We ran DFT-r2SCAN on one impact of a neutral 50 eV Ar atom on bare Si(100), with buckled dimers (p(2×2)) (incident along the normal, aimed at a point 0.1 Å from the highest Si atom, on a line that passes 0.10 Å from Si at the top and 1.82 Å from Si 1.4 Å below the top, slab at 0 K, at the moment of the greatest force on the projectile) (remark: not checked against measurements; one trajectory, not a mean) and found that its potential energy with respect to the substrate at rest and the projectile at infinite separation is 20.04 eV.

When one impact of a neutral 6.8 eV Xe atom on pristine Pt(111) (incident at 30° from the normal, on a line that passes 1.00 Å from Pt at the top and 1.90 Å from Pt at the top, slab at 0 K, at the moment of the greatest force on the projectile) is calculated with r2SCAN+rVV10 on r2SCAN geometries (remark: not checked against measurements; one trajectory, not a mean), the potential energy with respect to the substrate at rest and the projectile at infinite separation is 3.50 eV.

We ran PBEsol on r2SCAN geometries on one impact of a neutral 15 eV He atom on pristine W(100) (incident along the normal, on a line that passes 0.46 Å from W at the top and 1.80 Å from W 1.5 Å below the top, slab at 0 K, at the moment of the greatest force on the projectile) (remark: not checked against measurements; one trajectory, not a mean) and found that its potential energy with respect to the substrate at rest and the projectile at infinite separation is 12.39 eV.

We ran r2SCAN+rVV10 on r2SCAN geometries on one impact of a neutral 5 eV Ar atom on C(0001) (graphite) (incident at 60° from the normal, on a line that passes 1.74 Å from C at the top and 1.03 Å from C at the top, slab at 0 K, at the moment of the greatest force on the projectile) (remark: not checked against measurements; one trajectory, not a mean) and found that its potential energy with respect to the substrate at rest and the projectile at infinite separation is 0.85 eV.

We ran DFT-r2SCAN on one impact of a neutral 25 eV H atom on amorphous SiO2 with 1.4 free OH groups per nm² (incident along the normal, aimed at a point 0.1 Å from the highest Si atom, on a line that passes 1.28 Å from O at the top and 1.96 Å from H 0.1 Å above the top, slab at 0 K, at the moment of the greatest force on the projectile) (remark: not checked against measurements; the pseudopotentials make the closest collision's repulsion too low; one trajectory, not a mean; a learned potential made the glass) and found that its potential energy with respect to the substrate at rest and the projectile at infinite separation is 23.69 eV.

We ran DFT-r2SCAN on one impact of a neutral 15 eV Ar atom on pristine monoclinic HfO2(-111) (incident along the normal, aimed at a point 0.1 Å from the highest Hf atom, on a line that passes 1.69 Å from O at the top and 0.10 Å from Hf 0.9 Å below the top, slab at 0 K, at the moment of the greatest force on the projectile) (remark: not checked against measurements; one trajectory, not a mean) and found that its potential energy with respect to the substrate at rest and the projectile at infinite separation is 12.52 eV.

We ran RPBE on r2SCAN geometries on one impact of a neutral 5 eV H atom on two-dimensional MoS2 monolayer (incident along the normal, on a line that passes 1.44 Å from S at the top and 1.89 Å from S at the top, slab at 0 K, at the moment of the greatest force on the projectile) (remark: not checked against measurements; one trajectory, not a mean) and found that its potential energy with respect to the substrate at rest and the projectile at infinite separation is 0.63 eV.